DFT results

Hf3ZnO (Cmcm); r2SCAN+rVV10; average volume per atom 16.0 Å3/atom
Co2Al5 (P63/mmc); r²SCAN; net magnetic moment μ 0.00 μ_B/atom
monoclinic Be2Si2AsP3 (No. 5); HSE06, on the structure from r2SCANh; ion-clamped dielectric constant from the HSE06 hybrid functional 8.58
TiTaSi (Fmmm); r²SCAN; formation energy from the elements -0.69 eV/atom